Within r2SCAN+rVV10, rock salt Al0.75Sc0.25N with P on 8.33% of the anion sites (stress-free, one quasi-random Al36Sc12P4N44 cell) is found to have a mean net Bader charge of Al of 2.50 e, a mean net Bader charge of Sc of 1.88 e, a mean net Bader charge of N of -2.36 e and a mean net Bader charge of P of -2.19 e.
The reaction O-HfCl3* + H2Se → O-HfCl2(SeH)* + HCl (co-reactant's ligand exchange; following O-H* + HfCl4 → O-HfCl3* + HCl; the grafted Hf is bonded to one O and one OH of the surface) on α-cristobalite SiO2(101) terminated by 4.9 non-geminal single silanol groups per nm² (in-plane supercell area 1.63 nm²) was studied in RPBE//r2SCAN+rVV10 (remark: not checked against measurements), where its adsorption energy before reaction (negative if bound) equals 0.01 eV, its E_rxn (separated products vs. separated reactants) equals 0.63 eV, its E_rxn at the most stable site found (separated products vs. separated reactants) equals 0.56 eV, its reaction energy to the adsorbed product state, referenced to the separated reactants, before desorption equals 0.59 eV and its desorption energy of the gaseous product equals 0.04 eV.